Computed values

According to PBEsol, a (10-10) slab of fully lithiated graphite (LiC6) (film thickness 11.2 Å) has a DOS near EF (about ±0.2 eV) of 0.274 states/eV per atom.

At the PBE level, intermetallic PtNi2 in P2_1/m shows a DOS near EF (about ±0.2 eV) of 1.572 states/eV per atom, a spin polarisation of the electronic states near the Fermi level of -73.00 % and a max. atomic spin moment ms of 0.803 μ_B.

According to PBE, BaScGeSi in Amm2 has a DOS near EF (about ±0.2 eV) of 0.778 states/eV per atom and a mean carrier speed at the Fermi energy of 2.707 10⁵ m/s.

At the RPBE level, antifluorite Be2B in Fm-3m shows a DOS near EF (about ±0.2 eV) of 0.249 states/eV per atom and a mean carrier speed at the Fermi energy of 9.626 10⁵ m/s.

At the vdW-DF-C09 level, the (110) surface of TiMoN in I41md (4.4 Å film) shows a DOS near EF (about ±0.2 eV) of 1.008 states/eV per atom.

According to PBEsol, a (100) slab of tetrapalladium sulfide in P-42_1c (film thickness 10.2 Å) has a DOS near EF (about ±0.2 eV) of 0.845 states/eV per atom.

According to PBE, an atomically thin sheet of strontium zirconium telluride (SrZrTe6) in Amm2 (2-layer stack) has a DOS near EF (about ±0.2 eV) of 0.345 states/eV per atom.

At the WC level, a (0001) slab of intermetallic Cu3Sn in P6_3/mmc (film thickness 6.5 Å) shows a DOS near EF (about ±0.2 eV) of 0.409 states/eV per atom.

At the LDA level, a (110) slab of intermetallic TiNiCu in I4mm (film thickness 6.5 Å) shows a DOS near EF (about ±0.2 eV) of 0.712 states/eV per atom.

At the LDA level, an atomically thin sheet of titanium tin sulfide (TiSnS4) in Cm (2-layer stack) (remark: doubtful) shows a DOS near EF (about ±0.2 eV) of 0.183 states/eV per atom.

According to r2SCAN, a (110) slab of niobium nickel silicide (NbNiSi) in F-43m (film thickness 7.9 Å) (remark: doubtful) has a DOS near EF (about ±0.2 eV) of 0.351 states/eV per atom.

At the LDA level, a (010) slab of intermetallic Fe2CoNi in Cm (film thickness 3.8 Å) shows a DOS near EF (about ±0.2 eV) of 1.256 states/eV per atom, a spin polarisation of the electronic states near the Fermi level of -70.00 % and a max. atomic spin moment ms of 2.965 μ_B.

According to PBEsol, a (001) slab of lithium iron dioxide in I4_1/amd (film thickness 4.1 Å) has a DOS near EF (about ±0.2 eV) of 0.370 states/eV per atom, a spin polarisation of the electronic states near the Fermi level of -33.32 % and a max. atomic spin moment ms of 3.457 μ_B.

According to r2SCAN, nickel telluride (Ni3Te2) in P2_1/m has a DOS near EF (about ±0.2 eV) of 0.770 states/eV per atom.

At the PBE level, the (100) surface of CoCuAl in I4mm (5.7 Å film) shows a DOS near EF (about ±0.2 eV) of 1.029 states/eV per atom.

According to revPBE, the (111) surface of LiAu3 in Pm-3m (6.9 Å film) (remark: doubtful) has a DOS near EF (about ±0.2 eV) of 0.393 states/eV per atom.

According to WC, copper thallium sulfide (Cu2TlS2) in I4/mmm has a DOS near EF (about ±0.2 eV) of 0.531 states/eV per atom.

According to PBEsol+D3, a (111) slab of copper in Fm-3m (film thickness 6.3 Å) (remark: doubtful) has a DOS near EF (about ±0.2 eV) of 0.295 states/eV per atom.

According to LDA (VWN), rocksalt scandium mononitride has a DOS near EF (about ±0.2 eV) of 0.031 states/eV per atom.

According to r2SCAN, a (0001) slab of C40 niobium disilicide (film thickness 6.6 Å) has a DOS near EF (about ±0.2 eV) of 0.803 states/eV per atom.

According to optB86b-vdW, a (100) slab of cobalt zirconium silicide (Co2ZrSi2) in I4/mmm (film thickness 3.7 Å) has a DOS near EF (about ±0.2 eV) of 0.882 states/eV per atom.

At the r2SCAN level, a (010) slab of titanium niobium germanide (TiNbGe4) in Amm2 (film thickness 3.7 Å) shows a DOS near EF (about ±0.2 eV) of 0.558 states/eV per atom.

According to PW91, intermetallic YZrPt2 in Amm2 has a DOS near EF (about ±0.2 eV) of 0.678 states/eV per atom and a mean carrier speed at the Fermi energy of 3.996 10⁵ m/s.

According to r2SCAN, a (001) slab of intermetallic Zr2Ag in I4/mmm (film thickness 17.9 Å) has a DOS near EF (about ±0.2 eV) of 0.988 states/eV per atom.

At the PBEsol level, a (010) slab of intermetallic PtCu5 in Cmmm (film thickness 21.5 Å) (remark: doubtful: the k-mesh, or the interpolation on it, may be too coarse) shows a DOS near EF (about ±0.2 eV) of 0.352 states/eV per atom.

At the PBEsol level, a (11-20) slab of scandium tantalum carbide (ScTaC2) in R-3m (film thickness 6.3 Å) (remark: doubtful) shows a DOS near EF (about ±0.2 eV) of 0.200 states/eV per atom.

According to RPBE, a (10-10)-oriented film of hafnium monosilicide (~13 Å thick) has a DOS near EF (about ±0.2 eV) of 0.261 states/eV per atom.

At the PBEsol level, a (100) slab of intermetallic Mn2Fe2Co in C2/m (film thickness 17.2 Å) shows a DOS near EF (about ±0.2 eV) of 1.286 states/eV per atom, a spin polarisation of the electronic states near the Fermi level of 19.93 % and a max. atomic spin moment ms of 2.756 μ_B.

According to PBE+D3(BJ), an atomically thin sheet of vanadium tin sulfide (VSnS4) in P2/m (thickness 1 layer) has a DOS near EF (about ±0.2 eV) of 0.446 states/eV per atom, a spin polarisation of the electronic states near the Fermi level of 70.28 % and a max. atomic spin moment ms of 0.825 μ_B.

According to PBE+D3(BJ), an atomically thin sheet of platinum telluride (Pt3Te2) in I4/mmm (2-layer stack) (remark: doubtful) has a DOS near EF (about ±0.2 eV) of 0.419 states/eV per atom.

According to LDA, a (001) slab of ditantalum carbide in Fd-3m (film thickness 8.8 Å) has a DOS near EF (about ±0.2 eV) of 0.691 states/eV per atom.

According to PBE, the (110) surface of B2 MgAg in Pm-3m (13.9 Å film) has a DOS near EF (about ±0.2 eV) of 0.360 states/eV per atom.